Simulation summary

Within B3LYP-D4/C-PCM with no outer waters, [Ta(C$_{4}$H$_{3}$O$_{5}$)(OH)$_{3}$]− in water (distorted octahedral, singlet, ligand bound by 1 alcohol O and 2 carboxyl O; ligand, in any protonation state: L-malate) is found to have a r(O–H) for the most positive H of 0.969 Å, a zero-point vibrational energy of 298.8 kJ/mol and a number of atoms directly bonded to the tantalum atom of 6.

Within LAK on r2SCAN geometries, an O atom (bonded to 1 Ga and 2 Zn; 2.95 Å from the defect) at an O vacancy (charge 0; the missing O was bonded to 1 Ga and 2 Zn; nearest metals Zn at 1.6 Å, Zn at 1.6 Å, Ga at 1.6 Å, Zn at 3.3 Å and Zn at 3.4 Å) in a-Ga-Zn-O (cation ratio Ga:Zn = 1:2) (remark: such values missed their lab check; a learned potential made the glass; the sign means little, as η is near 1) is found to have a NQCC C_Q for ¹⁷O of -4.01 MHz.

Re single atom + V_S(top) in free-standing GaS monolayer was studied in RPBE on r2SCAN+rVV10 geometries (remark: not checked against measurements; the top is a crossing of two electronic states; the highest hop lies on one face, not in the crossing; leaving the opening costs more), where its E$_{b}$ for penetration through the sheet, from the most stable site equals 5.61 eV.

A surface O atom (bonded to 3 Y, and to Zn of the adsorbate; 0.2 Å below the adsorbate-free surface's top heavy atom) beside the adsorbed product of the step O-H* + ZnEt2 → O-ZnEt* + C2H6 on hydroxyl-terminated bixbyite Y$_{2}$O$_{3}$(111) with 3.1 bridging OH groups per square nanometer (coverage 0.52 × 10¹⁴ cm⁻²) was studied in r2SCAN ΔSCF on r2SCAN+rVV10 geometries (remark: its lab check passed, but had no case like this; the product may have lower forms), where its O 1s core ionization energy (relative to the vacuum level of the surface with no adsorbate, calibrated using one experimental peak) equals 533.50 eV, its binding energy offset of the oxygen 1s photoemission peak from the substrate's own peak equals 0.61 eV, its O 1s initial-state shift vs. the substrate line equals 0.53 eV and its final-state contribution to the O 1s core-level shift relative to the substrate peak equals 0.08 eV.

Vacancy-mediated migration of Y in cubic OsAl (space group #221) (Al sublattice, paired with V_Al, rich limits at the elemental references or the onset of spontaneous vacancy formation, other compounds not considered) was studied in optB86b-vdW on r2SCAN geometries (remark: the same calculation in r2SCAN missed its lab check; an upper bound; diffusion in real samples may be far faster), where its Os-rich activation energy for diffusion via equilibrium vacancies equals 5.62 eV and its Al-rich activation energy for diffusion via equilibrium vacancies equals 6.36 eV.

Within r²SCAN, an In atom (bonded to 5 O and 1 H; to 5 O without the defect; 1.88 Å from the defect) at an O vacancy with one H 2.3 Å away (charge -1; as H on metal; the missing O was bonded to 1 Ga and 3 Zn; the metals nearest to the vacant site are Ga at 1.5 Å, Zn at 1.7 Å, Zn at 1.7 Å, Zn at 2.6 Å and In at 3.4 Å) in amorphous phase of In-Ga-Zn-O with 1:3:6 cation stoichiometry (remark: not checked against measurements; a learned potential made the glass; metals trap two of the electrons, and in HSE06 such forms are almost never as stable as charge +1; without the cell's charged background, about 0.2 eV higher per unit of positive charge; with the core hole its sign may differ) is found to have an In 1s binding energy shift without final-state effects, relative to the In average in the defect-free film of -0.56 eV and an initial-state contribution to the In 1s binding energy shift, referenced to the same atom with no defect present of -0.52 eV.

Within HSE06 (partly with r2SCAN force constants) + T-matrix and Boltzmann transport, C incorporated on the O sublattice in cassiterite (SnO$_{2}$) (q = -1, S = 1/2, n$_{def}$ = 1 × 10²⁰ cm⁻³, no scattering by free electrons or holes) (remark: the same calculation in r2SCAN missed its lab check on dopants that give free carriers; the defect's scattering is probably a little low; leaves out scattering by the defect's spin or reorientation) is found to have a κ$_{L}$ (⊥ c, 300 K) of 37.4 W/(m·K) and a lattice thermal conductivity along the c axis at 300 K of 55.1 W/(m·K).

A complex of Zn incorporated on the Ga sublattice and Ga on the As site in GaAs (charge-state-specific ground-state geometry) was studied in r²SCAN, where its minimum principal component of the elastic dipole tensor for q = 0 (positive = expansive) equals -2.3 eV, its intermediate eigenvalue of the elastic dipole tensor in charge state 0 (positive for lattice expansion) equals 2.4 eV and its maximum eigenvalue of the elastic dipole tensor P$_{ij}$ for q = 0 (positive = expansive) equals 7.6 eV.

dissociation of adsorbed SiH$_{2}$I$_{2}$ into SiH$_{2}$I* and I* on Si-terminated CoSi$_{2}$(111) bearing 1.3 ⁱPr-amd per nm² (1.49 nm² cell, iPr-amd: N,N'-diisopropylacetamidinate) was studied in r2SCAN+rVV10//rev-vdW-DF2 (remark: the same calculation in rev-vdW-DF2 missed its lab check on clean surfaces' barriers; the clean surface's cell may differ in width; it binds differently on the clean surface), where its coverage-induced shift of the transition-state energy from its clean-surface value, both relative to the gas phase equals -0.02 eV.

subsurface interstitial F under the Mo(100) surface (the most weakly bound atom of an adsorbed layer of 10.1 F atoms/nm² (8 per cell), with the others left on the surface, most stable site up to 2.15 Å deep) was studied in rev-vdW-DF2 (remark: this method missed its lab check on pure metals), where its energy relative to adsorbed F equals 4.36 eV.

The recoil ejection of Cu from the surface of initially bare Cu(100), then modified (added Cl: 7.9 per nm²) (kick along the outward normal to the Cu atom, which has 8 Cu-Cu and 2 Cu-Cl bonds to the surface and lies 1.66 Å below the highest atom, 1.01 nm² cell at 0 K, one trajectory after a recoil of 6.237 eV, the departing fragment being the kicked atoms with any ligands that hung on them, less any that have broken away) was studied in r2SCAN molecular dynamics, where its largest surface-ward force on the departing fragment equals 3.07 eV/Å and its upward displacement of the departing fragment at the peak retarding force equals 5.13 Å.

Within rev-vdW-DF2//r2SCAN+rVV10, the etch step (*Ge)(*Si)(*SiF)GeF + H(g) → (*Ge)(*Si)GeHF + *SiF• (H• breaking the Ge-Si dimer bond, from the Ge side) on (2×1)-reconstructed Si$_{0.5}$Ge$_{0.5}$(100) surface with each dimer atom terminated by one fluorine atom (at a site with one Ge that starts bonded to F at 1.75, Si at 2.40, Si at 2.47 and Ge at 2.44 Å, whose 2.47 Å bond breaks, 1.22 nm² cell) (remark: not checked against measurements; one random arrangement of the alloy) is found to have an E(product) − E(separated reactants) at the best site found of -1.50 eV.

a Si dangling bond with C, C, N back bonds plus an extra F, near the interface of nitrided SiO$_{2}$ and 4H-SiC(11$\bar{2}$0) (0.7 Å into the 4H-SiC from interface 2) was studied in HSE06 (remark: one site in one model; the site was built around H, so may be tight; a lower structure may be missing; not checked against measurements), where its binding energy of F relative to a free F atom (positive if bound), charge state 0 before and after binding equals 6.47 eV, its binding energy relative to an isolated F atom (positive if bound) with the Fermi level at the 4H-SiC valence band maximum equals 5.06 eV, its binding energy relative to an isolated F atom with the Fermi level at midgap of 4H-SiC (positive = bound) equals 6.47 eV and its binding energy with respect to free atomic fluorine for a Fermi level at the 4H-SiC conduction-band edge (positive means favourable) equals 6.10 eV.

Within PBEsol on HSE06 geometries, Al on Zr's site next to interstitial H in HfZrO4 (space group Pc) (polar orthorhombic phase, Hf and Zr in alternate (001) planes, charge -1, spin 1/2, about C1 symmetry, nucleus: Zr with 7 O at 2.06 to 2.28 Å, 3.47 Å from the atom with the most spin) (remark: this charge is never the stable one) is found to have a Voronoi spin population of the atom of 0.084 electrons.

the MoO$_{2}$Cl$_{2}$ adsorption complex on an isolated two-dimensional MoSe$_{2}$ single layer (intact molecule, surface coverage 0.66 nm^-2) was studied in r2SCAN+rVV10, where its shortest nonbonded distance from Mo of the adsorbed species to Se of the substrate surface equals 3.70 Å, its largest-magnitude change in Mo-O bond length on adsorption (signed) equals 0.005 Å and its largest-magnitude change in Mo-Cl bond length on adsorption (signed) equals 0.003 Å.

A Zn atom (bonded to 4 O; 3.30 Å from the defect) at an O vacancy holding one H (charge +1; as H on metal; the missing O was bonded to 2 Ga and 1 Zn; nearest metals Ga at 1.6 Å, Ga at 2.0 Å, Zn at 2.5 Å, Zn at 3.1 Å and Zn at 3.3 Å) in amorphous Ga-Zn oxide (Ga:Zn = 1:1) was studied in HSE06 on r2SCAN geometries (remark: such values missed their lab check; a learned potential made the glass), where its C_Q (e²qQ/h) of ⁶⁷Zn equals -31.2 MHz.